gas-phase reaction WOCl4 + HCOOH → WO(HCOO)Cl3 + HCl by ωB97M-V//ωB97X-D3(BJ) (remark: this method missed its lab check on transition metals' reaction enthalpies) -> ΔrH(298 K) -10.3 kJ/mol, Gibbs free energy change for the reaction at 100 °C and 1 bar -1.7 kJ/mol, Gibbs free energy change for the reaction at 200 °C and 1 bar 0.3 kJ/mol, Gibbs free energy change for the reaction at 300 °C and 1 bar 2.2 kJ/mol, Gibbs free energy change for the reaction at 400 °C and 1 bar 3.9 kJ/mol